Calculated properties

Within r2SCAN+rVV10, trigonal selenium (uniaxially strained by +3% along [0001]) is found to have an energy relative to the unstrained cell of 4.546 meV/atom and a uniaxial stress, positive in tension of 1.868 GPa.
tetragonal RbK₂ReO₄ (space group No. 82) (+1.6% biaxial strain parallel to (001)) was studied in DFT (r2SCAN), where its energy relative to the unstrained cell equals 2.225 meV/atom and its mean in-plane stress, positive in tension equals 1.138 GPa.